Simulation summary

At the DFT-PBEsol level, Ti2Cr2C3 [C2/m, monoclinic] shows a lowest optical phonon at the zone centre (negative if imaginary) of 217.3 cm⁻¹.